DFT results

- Cs2ZnCl4F (space group P4/mmm): HSE06 hybrid DFT volume 31.8 Å³/atom
- AgCo7 (space group Fm-3m, no. 225), at the lattice parameters of Co7Cu: DFT (PBEsol) lowest zone-centre optic mode frequency (negative when imaginary) 107.7 1/cm
- Pt2AgGa2 (space group P-3m1): r2SCAN-L ΔHf -0.40 eV/atom
- Al2InNAs2 (space group P3m1, no. 156), biaxially strained by +3% in the (0001) plane: PET-OMAD-S (machine-learned potential) strain energy Es 17.80 meV/atom, average of the two in-plane principal stresses (tension taken as positive) 4.538 GPa
- InAlNa2H8 (space group Amm2, no. 38): r2SCAN meta-GGA one-third of the trace of the high-frequency dielectric tensor 2.832, static refractive index n(0) averaged over directions 1.683
- cubic FeLaO3 (space group Pm-3m, no. 221): r2SCAN+rVV10 magnetization M 0.81 μ_B/atom; vs experimental value: FeLaO3 (orthorhombic perovskite, Pnma): saturation moment per atom = 0.0088 μB (single crystal, in a saturating field, weak ferromagnetic moment of canted antiferromagnet)
- CuNiRhZr (space group Pmmm, no. 47), +4.5% [001] uniaxial strain: PBEsol+DMFT calculated bandgap 0.00 eV
- Tl2AgKO2 (space group Cm, no. 8): r2SCAN+D3(BJ)-ATM lowest zone-centre optic mode frequency (negative when imaginary) 42.07 1/cm
- PbHgAg2STe3 (space group Cm, no. 8): DFT-LDA density of states within about 0.2 eV of the Fermi energy 0.298 states/eV per atom, Hill-averaged shear modulus GH 12.09 GPa, polycrystalline Young's modulus (Hill) 33.58 GPa, VRH Poisson's ratio 0.389, polycrystalline longitudinal sound velocity 3.057 km s⁻¹, vt (polycrystal) 1.306 km s⁻¹
- TaAgCl6 (space group R-3, no. 148): PBEsol+SOC calculated bandgap 1.95 eV
- CuAuTa (space group P-6m2, no. 187): MACE-MPA-0 (machine-learned potential) volume 15.6 Å³/atom
- LaLuTa2O8 (space group C2): PBE0-1/3 lowest zone-centre optic mode frequency (negative when imaginary) 98.99 1/cm
- NbWTa4 (space group P4/mmm, no. 123): WC density of states within about 0.2 eV of the Fermi energy 1.151 states/eV per atom
- AsSeCl (space group C2/m): DFT-LDA ΔHf -0.48 eV/atom
- GaKF3 (space group P-1, no. 2): DFT (PBEsol) Debye temperature derived from elastic moduli 207.2 K
- Al3GaSbAs3 (space group R3m, no. 160): r2SCAN meta-GGA CBM effective mass 0.32 m_0
- Cd2BeSe3 (space group P3m1, no. 156): MGGAC direction-averaged hole mass mh (harmonic mean) 0.464 m_0
- Ti3ZrP2Se4 (space group Pm, no. 6): DFT-LDA calculated bandgap 0.00 eV
- Bi3SbNb4O16 (space group P1): DFT (PBEsol) (remark: doubtful: the cell isn't fully relaxed) one-third of the trace of the high-frequency dielectric tensor 6.456, static refractive index n(0) averaged over directions 2.541
- ZnTiMg (space group P4/nmm, no. 129), at the lattice parameters of MgHfZn: r2SCAN meta-GGA mean nearest-neighbor separation 2.814 angstrom, ⟨d⟩ from the Ti site to its 13 NNs 2.971 angstrom
- YScW10 (space group C2/m): PET-MAD-S 1.6 (machine-learned potential) ΔHf 0.18 eV/atom
- Tl2Al2SSe3 (space group P3m1, no. 156), biaxially strained by -1% in the (0001) plane: DFT (PBEsol) lowest zone-centre optic mode frequency (negative when imaginary) 30.97 1/cm
- LaBa3 (space group Pmm2, no. 25): DFT (PBEsol) density of states within about 0.2 eV of the Fermi energy 1.802 states/eV per atom, Hill-averaged shear modulus GH 6.64 GPa, polycrystalline Young's modulus (Hill) 16.78 GPa, direction-averaged Drude plasma frequency 2.611 eV, direction-averaged ρλ 20.50 10⁻¹⁶ Ω m², VRH Poisson's ratio 0.263
- Fe2Co (space group P-3m1), -1.5% biaxial strain in the (0001) plane: PBEsol+DMFT calculated bandgap 0.00 eV
- AlSr (space group P6_3/mmc, no. 194): BEEF-vdW (remark: doubtful) density of states within about 0.2 eV of the Fermi energy 0.513 states/eV per atom
- Na2PH (space group I4mm, no. 107): r2SCAN meta-GGA volume 20.0 Å³/atom
- TaMoN2 (space group P321): r2SCAN+SOC ΔHf -0.83 eV/atom
- Zn2MgSb2 (space group C2/m, no. 12): r2SCAN meta-GGA density of states within about 0.4 eV of the Fermi energy 0.129 states/eV per atom
- BS (space group P-3m1, no. 164): rev-vdW-DF2 volume 13.9 Å³/atom
- Heusler InPd2Gd, biaxially strained by +2% in the (001) plane, cell otherwise fixed: r2SCAN meta-GGA (remark: without LO-TO splitting) highest phonon wavenumber at q = 0 (without LO–TO splitting) 132 1/cm
- BeHgZnS3 (space group P3m1): PET-OMAD-S+D3(BJ) (machine-learned potential) volume 18.6 Å³/atom
- RbKF2 (space group Fm-3m): revPBE0 calculated smallest valence-to-conduction band gap at the same k-point 8.887 eV